compound; symmetry; system; functional; remark; result
an O vacancy with added NH near the interface of amorphous La2O3 on amorphous SiO2; -; 1.8 Å into the amorphous La2O3 from interface 1; DFT-HSE06; "one site in one model; the defect moves or rebonds away from this site; a lower structure may be missing; not checked against measurements"; "passivation reaction energy (negative if exothermic) exchanging atoms with N2 molecules and H2 molecules, Fermi level at mid-gap of amorphous La2O3 0.96 eV; energy of the passivation reaction with NH3 that releases H2 (negative = exothermic), E_F at midgap of amorphous La2O3 2.08 eV"
cleavage of Si(SiH3)2(OH)-H at the Si-H bond by HF in the presence of H3O⁺ in aqueous solution, as a model of silicon; -; 3 additional explicit water molecules, 1 M preassociated etchant, associative pathway; PBE0-D3(BJ)/SMD//B3LYP-D4; this method missed its lab check; "ΔG_RC relative to isolated reactants (T = 25 °C) 23.0 kJ mol⁻¹; Gibbs energy change at 25 °C on going from the separated reactants to transition state 1 (Si-F formation accompanied by 2 H transfers) 47.0 kJ mol⁻¹; relative Gibbs energy of the intermediate adduct (25 °C, separated reactants taken as zero) 25.9 kJ mol⁻¹; free-energy change at 25 °C on going from the separated reactants to the second transition state (in which Si–H breaks and 2 H transfers occur) 64.4 kJ mol⁻¹; ΔG(separated reactants → product complex) at 25 °C -57.7 kJ mol⁻¹"
V_O near the SiO2/relaxed Si0.75Ge0.25(001) interface; -; 3.1 Å inside amorphous SiO2 from interface 1, site coordinated by 2 Si, Fermi level at the valence band maximum of Si0.75Ge0.25, relative to O2 molecules; DFT-HSE06; "one site in one model; not converged with the cell's size; not checked against measurements"; ΔE_f, charge state +2 8.45 eV
gallium arsenide (GaAs); F-43m, No. 216; Ni interstitial at the As core of the vacancy-type Frank partial, partial with b = 1/3⟨111⟩ bounding a (111) stacking fault, ξ ∥ ⟨110⟩, lowest-energy core of those found, 1 defect per 16.0 Å of line length; DFT-r2SCAN; "not checked against measurements; includes the potential of a charged line, which depends on the cell"; "+2/+1 charge-state transition energy at the dislocation core, referenced to the bulk valence band edge 0.25 eV; +1/0 charge-state transition energy at the dislocation core, referenced to the bulk valence band edge 0.52 eV; 0/-2 charge-state transition energy at the dislocation core, referenced to the bulk valence band edge 0.77 eV"
amorphous In-Ga-Zn oxide (In:Ga:Zn = 1:4:1); -; "O atom (of a hydroxyl; neighbours Zn at 1.99 Å (which has 4 O), Ga at 2.04 Å (5 O), Zn at 2.17 Å (4 O); H at 0.983 Å; 0.98 Å from the defect) at an O vacancy holding two H (charge +2; as one H on metal and a hydroxyl; the missing O was bonded to 1 In, 1 Ga and 1 Zn; nearest metals Ga at 2.1 Å, Zn at 2.2 Å, In at 2.7 Å, Ga at 2.8 Å and Zn at 3.1 Å)"; DFT-r2SCAN; "not checked against measurements; a learned potential made the glass; without the cell's charged background, about 0.2 eV higher per unit of positive charge; with the core hole its sign may differ"; "initial-state ΔBE(O 1s) vs. the O mean in the defect-free film 1.33 eV; O 1s binding energy shift in the initial-state approximation, relative to the same atom without the defect 1.70 eV"
elementary step Ta(CH3)3Cl2* → Ta(CH3)2Cl2* + CH3* over the Al termination of Al3Ta(110) covered by an additional 17.2 Al atoms per nm²; -; periodic surface cell of 1.4 square nanometres; harmonic transition-state theory on RPBE//rev-vdW-DF2; "may be too fast, as any rise to the separated fragments isn't counted; DFT didn't follow the whole path; the reactant is unbound in this method, so this means little"; "200 °C forward rate constant, log10(k/s⁻¹) 0.0; 300 °C forward rate constant, log10(k/s⁻¹) 2.1; 400 °C forward rate constant, log10(k/s⁻¹) 3.6"
inward diffusion of F at the Al-terminated NiAl(100) surface; -; 1.5 F atoms/nm², from its most stable site on the surface to that up to 2.15 Å deep; RPBE + harmonic transition-state theory on rescaled rev-vdW-DF2 geometries and vibrations; not checked against measurements; "log10 k (k in s⁻¹) at 200 °C -38.2; log10 k (k in s⁻¹) at 300 °C -29.5; log10 k (k in s⁻¹) at 400 °C -23.3"
a-HfO2 (6.7 F/nm²); -; "surface Hf atom (bonded to 5 O and F, and to Cl of the adsorbate; 3.4 Å below the adsorbate-free surface's top heavy atom) beside intact adsorbed TaCl5, areal coverage of 0.84 per square nanometer"; r2SCAN ΔSCF on r2SCAN+rVV10 geometries; "its lab check passed, but had no case like this; one small patch, and a learned potential made the glass; the surface is metastable, as it has a lower form; its calibration, in a metal, may not carry over; less sure for a transition metal in a compound"; BE(Hf 4f7/2) relative to E_vac of the surface prior to adsorption (single-line experimental calibration) 22.44 eV
an extra Y atom in hydrogenated amorphous silicon carbonitride (SiCN:H) with 21% H; -; mean over cells' lowest sites; r2SCAN+rVV10 on r2SCAN geometries; "not checked against measurements; the glass is a bond-switching model; the guest binds to a flaw of the glass in some cells"; E(0/+1) - E_VBM 2.19 eV
Mo substituting for Si at the (101) twin boundary in MnP-type NiSi; -; 1.98 solute atoms per nm²; DFT-r2SCAN; a lower structure may exist; "smallest distance between an molybdenum atom and any nickel atom 2.40 Å; smallest distance between an molybdenum atom and any silicon atom 2.81 Å; Bader partial charge on the Mo solute 0.83 e; grain boundary expansion relative to the clean boundary, measured along the boundary normal 0.03 Å"
[Ca(C6H6O7)(H2O)5](aq); -; "dodecahedral, singlet, ligand bound by 1 alcohol OH and 2 carboxyl O, protonated at carboxyl O and coordinated alcohol O; ligand, in any protonation state: citrate"; B3LYP-D4/C-PCM with no outer waters; -; harmonic wavenumber of the highest-frequency mode 3859 cm^-1
amorphous In-Ga oxide (In:Ga = 1:5); -; Ga atom (bonded to 4 O at 1.82 to 1.93 Å), defect-free, quenched sample 8; HSE06 on r2SCAN geometries; "such values missed their lab check; a learned potential made the glass"; ⁷¹Ga quadrupolar coupling constant C_Q 35.0 MHz